When cesium strontium fluoride (CsSrF3) (space group Pm-3m) is calculated with r²SCAN, the total magnetic moment per atom is 0.00 Bohr magnetons per atom.

When NiP2Sr (space group Cmcm) is calculated with r²SCAN+rVV10, the total magnetic moment per atom is 0.00 Bohr magnetons per atom.

We ran r²SCAN on F2OSm2Te (space group P63/m) (remark: 4f moments left out) and found that its total magnetic moment per atom is 0.00 Bohr magnetons per atom.

We ran r²SCAN on tetragonal pentatungsten trisilicide and found that its total magnetic moment per atom is 0.00 Bohr magnetons per atom.

When La2LiPb (space group Fm-3m) is calculated with GGA-PBEsol, the total magnetic moment per atom is 0.00 Bohr magnetons per atom.

We ran r²SCAN on HgO48Re12Sr6 (space group P-3) and found that its total magnetic moment per atom is 0.00 Bohr magnetons per atom.

We ran r²SCAN on Mn3NPd antiperovskite and found that its total magnetic moment per atom is 0.00 Bohr magnetons per atom.

When F4Li2Mn (space group Cmmm) is calculated with r²SCAN+U (remark: the magnetic order is undecided), the total magnetic moment per atom is 0.71 Bohr magnetons per atom.

When Cl2HLu (space group R3m) is calculated with r²SCAN+rVV10, the total magnetic moment per atom is 0.00 Bohr magnetons per atom.

When CsBiP2Se6 (space group P21) is calculated with r²SCAN+rVV10, the total magnetic moment per atom is 0.00 Bohr magnetons per atom.

When strontium carbide-II is calculated with r²SCAN, the total magnetic moment per atom is 0.00 Bohr magnetons per atom.

We ran r²SCAN on AlCuSSe (space group I212121) and found that its total magnetic moment per atom is 0.00 Bohr magnetons per atom.

When Ti2ON (space group R-3m) is calculated with r²SCAN, the total magnetic moment per atom is 0.00 Bohr magnetons per atom.

We ran r²SCAN on cesium hexafluorohafnate (Cs2HfF6) (space group P-3m1) and found that its total magnetic moment per atom is 0.00 Bohr magnetons per atom.

We ran HSE06+D3 on TlCrS2 (space group R3m) and found that its total magnetic moment per atom is 0.75 Bohr magnetons per atom. When TlCrS2 (phase not stated) is measured, the saturation moment per atom is 0.497 μB (powder, 3 K).

We ran r²SCAN+D4 on AuIrTe4 (space group P-3m1) and found that its total magnetic moment per atom is 0.00 Bohr magnetons per atom.